Compound, Symmetry, System, Method, Isomer shift (IS) at the Sn site relative to CaSnO₃ or SnO₂ [mm/s], Quadrupole splitting (QS) at the Sn site [mm/s], Electric field gradient Vzz at Sn [×10²¹ V/m²], Sn-site field-gradient asymmetry parameter
LaZrSn, "P4/nmm, #129", 119Sn Mössbauer spectrum, r²SCAN, 1.77, -0.01, 0.127, 0.00
Cs₂SnSe₂S, "C2/m, #12", 119Sn Mössbauer spectrum, r2SCAN+rVV10, 1.43, 1.20, -12.9, 0.90